DFT results

formula; symmetry; system; theory; remark; result; lab value
orthorhombic La2Cu9Ti8Ru4O36; Immm, No. 71; -; DFT-r2SCAN; the magnetic order is undecided; "maximum local moment m_max 1.03 Bohr magnetons; magnetisation μ_0M 0.13 T; absolute spin polarisation at the Fermi level 100 %"; -
trigonal Mg3W2Mo2N8H2 (0001); P-3m1, No. 164; -; band alignment in G0W0 (on r²SCAN's bands); -; "G0W0 ionization potential 2.06 eV; depth of the G0W0 quasiparticle conduction band edge below the vacuum level 0.85 eV"; -
tetragonal Li3In2AlTe6 (105); I-42d, No. 122; -; r²SCAN+rVV10; -; surface energy 0.48 J/m²; -
hexagonal SrBeSi; P63/mmc, No. 194; -; r²SCAN+rVV10; -; "mass density 3.22 g cm⁻³; crystal binding energy relative to isolated atoms 3.89 eV per atom; density of states at the Fermi level 0.224 per eV per atom"; -
monoclinic Cs2TeSe4; C2, No. 5; -; r²SCAN+rVV10; -; "mass density 4.27 g cm⁻³; decomposition energy (negative if stable) 120 meV atom⁻¹; crystal binding energy relative to isolated atoms 2.78 eV per atom"; -
cubic Li2PtSn; F-43m, No. 216; -; DFT-r2SCAN; -; magnetization M 0.00 μ_B/atom; -
tetragonal HgZnGe2P4; I-42m, No. 121; -; DFT-HSE06; -; "calculated direct gap E_g^dir 0.59 eV; calculated E_g (with SOC) 0.56 eV; mass density 5.24 g cm⁻³; decomposition energy (negative if stable) 53 meV atom⁻¹"; -
HgPt4Te3; P-3m1; -; DFT-r2SCAN; -; "mass density 12.30 g cm⁻³; decomposition energy (negative if stable) 42 meV atom⁻¹; crystal binding energy relative to isolated atoms 4.02 eV per atom; density of states at the Fermi level 0.27 per eV per atom"; -
orthorhombic Sr5NiPd2Zn2 (001); Pnma, No. 62; no spin; DFT-r2SCAN; -; surface energy 0.65 J/m²; -
monoclinic CuTi27N21; Cm, No. 8; -; DFT-r2SCAN; -; magnetization M 0.00 μ_B/atom; -
Cs2PrTe2I; P-3m1; (01-12) surface, against: GaAs; DFT-r2SCAN; 4f levels left out; "semilocal IP 4.50 eV; electron affinity χ from a semilocal functional 2.57 eV"; -
triclinic Ni(NO3)2; P-1, No. 2; -; r²SCAN+U+rVV10; -; "maximum local moment m_max 1.70 Bohr magnetons; magnetisation μ_0M 0.23 T; energy of the lowest non-ferromagnetic order relative to the ferromagnetic state 1 meV per magnetic atom"; -
orthorhombic AgBiS; Pnma, No. 62; -; DFT-r2SCAN; -; magnetization M 0.00 μ_B/atom; -
GaB4As5; I-4; -; DFT-HSE06; -; calculated band gap 1.78 eV; -
ZnBe4Se5; C2; -; DFT-r2SCAN; -; r2SCAN electronic dielectric constant 5.75; -
Si3As4; P-43m; -; DFT-HSE06; -; formation energy per atom -0.04 eV per atom; -
gamma-Ca2SiO4; Pnma, No. 62; -; DFT-HSE06; -; formation energy per atom -3.17 eV per atom; formation enthalpy -2315.2 kJ/mol (γ (olivine), 298 K)
rhombohedral RbHf3N4; R3m, No. 160; -; DFT-PBEsol; -; magnetization M 0.00 μ_B/atom; -
orthorhombic Mn2ThU7N16; Amm2, No. 38; -; DFT-r2SCAN; -; "maximum local moment m_max 2.51 Bohr magnetons; magnetisation μ_0M 0.07 T; energy of the lowest non-ferromagnetic order relative to the ferromagnetic state -142 meV per magnetic atom"; -
cubic BaMg4Te4S; P213, No. 198; -; r²SCAN+rVV10; -; "G-modulus 13 GPa; E 34 GPa"; -
cubic perovskite LaCuO3; -; -; r²SCAN+U+rVV10; -; formation energy per atom -2.27 eV per atom; -
beta-ZnP2; P21/c, No. 14; silicon on the phosphorus site; the study of a defect (r²SCAN, along one configuration coordinate); -; "defect Huang-Rhys factor S 4.0; room-temperature spectral width of the acceptor emission 0.21 eV"; -
orthorhombic OsW17S36; Amm2, No. 38; -; vdW-DF3-opt2; -; average volume per atom 17.9 Å³/atom; -
rhombohedral NaSb2Te4; R-3m, No. 166; -; r²SCAN+rVV10; -; magnetization M 0.00 μ_B/atom; -